We ran r2SCAN meta-GGA on Cs₂As₂O₅ in P1, #1 and found that its distance to the next valence band is 0.59 eV. We ran r²SCAN shifted to the HSE06 gap with spin–orbit coupling on RbNa₂NpO₅ in Immm, #71 and found that its onset of direct absorption at 1 per μm is 2.94 eV, its computed onset above band gap is 0.20 eV, its onset of direct absorption at 10 per μm is 4.20 eV, its direct absorption at 589 nm is 0.00 per μm and its efficiency of an ideal solar cell 0.5 μm thick by direct absorption is 4.9 %. We ran r²SCAN+rVV10 on SiH₃Te in P-1, #2 and found that its computed band gap is 0.33 eV. We ran r²SCAN+rVV10 on C₇H₁₂O₆ in P2₁, #4 and found that its electron density of states mass is 8.1 m_e, its effective density of conduction states at 300 K is 5.8e+20 per cm³, its distance to the next conduction band is 0.00 eV, its hole mass is 7.0 m_e, its hole density of states mass is 6.6 m_e and its effective density of valence states at 300 K is 4.3e+20 per cm³. We ran r2SCAN meta-GGA on KIn(SO₄)₂ in C2/m, #12 and found that its formation energy is -1.76 eV per atom. We ran r2SCAN meta-GGA on Ti₂RhAu in P4/mmm, #123 and found that its formation energy is -0.58 eV per atom. When TaRuIrZn in F-43m, #216 is calculated with r2SCAN meta-GGA, the permittivity at 633 nm (ε1) is 19 and the permittivity at 633 nm (ε2) is 27. We ran r2SCAN meta-GGA on MgRuRhGe in F-43m, #216 and found that its nearest neighbours (Mg–Rh) is 2.62 Å, its nearest neighbours (Mg–Ru) is 2.62 Å and its nearest neighbours (Ru–Ge) is 2.62 Å. When Rb₆MnS₄ in P6₃mc, #186 is calculated with r²SCAN+rVV10, the volume is 32.3 Å³ per atom. When Li8Mn2Pa2O11 in P1 is calculated with r²SCAN+U shifted to the HSE06 gap, the refractive index at long wavelengths is 1.92, the electronic permittivity is 3.69, the refractive index at 589 nm is 1.97, the birefringence at long wavelengths is 0.117, the birefringence at 589 nm is 0.132 and the Abbe number is 22. We ran r²SCAN+rVV10 on CaYTeSe in R3m, #160 and found that its electrons per atom (filled shells, Y 4d) is 2.2, its electrons per atom (filled shells, Te 5s) is 1.7, its band centre from the Fermi level (filled shells, Te 5s) is -12.59 eV, its electrons per atom (filled shells, Te 5p) is 4.9, its band centre from the Fermi level (filled shells, Te 5p) is -4.16 eV and its electrons per atom (filled shells, Se 4p) is 5.0. When Ta₃Mn₂Rh in P4/mmm, #123 is calculated with r2SCAN meta-GGA, the resistivity times mean free path along worst axis is 35.0 ×10⁻¹⁶ Ω m². We ran r2SCAN meta-GGA on niobium(III) oxide in C2/c, #15 and found that its plasma frequency is 1.93 eV, its rms Fermi velocity is 2.68 ×10⁵ m/s, its resistivity times mean free path is 37.2 ×10⁻¹⁶ Ω m², its lowest plasma frequency is 1.33 eV, its highest plasma frequency is 2.70 eV and its resistivity times mean free path along best axis is 21.5 ×10⁻¹⁶ Ω m². When BiPtSe in P2₁3, #198 is calculated with r2SCAN meta-GGA, the states at the Fermi level is 0.47 per eV per atom. When Cs2Tl3InBr6 in C2/m is calculated with r²SCAN+rVV10, the energy above hull is 62 meV/atom, the cohesive energy is 2.91 eV/atom, the density is 5.19 g/cm³ and the formation energy with spin-orbit coupling is -1.186 eV/atom. When Ba₂InSn₂ in C2/m, #12 is calculated with HSE06 hybrid DFT, the computed band gap is 0.00 eV.